Simulation summary

TlYTe2 (R-3m) by r2SCAN+rVV10 => density ρ 6.68 g/cm3, energy above the convex hull of competing phases -53 meV atom⁻¹, atomization energy per atom 4.17 eV/atom [lab value: density 6.49 g/cm³ (α-NaFeO2 type, X-ray density)]
BaCu2Ge2 (I4/mmm) by DFT-r2SCAN => density ρ 6.78 g/cm3, energy above the convex hull of competing phases 37 meV atom⁻¹, atomization energy per atom 3.86 eV/atom, DOS at the Fermi level 0.37 per eV per atom
Mg2NbN3 (Cmc21) by DFT-r2SCAN => density ρ 3.86 g/cm3, energy above the convex hull of competing phases 44 meV atom⁻¹, atomization energy per atom 5.23 eV/atom
NiAs-type RhBi (P63/mmc) by DFT-r2SCAN => density ρ 12.32 g/cm3, energy above the convex hull of competing phases -27 meV atom⁻¹, atomization energy per atom 4.05 eV/atom, DOS at the Fermi level 0.59 per eV per atom [lab value: density 12.65 g/cm³ (pycnometric)]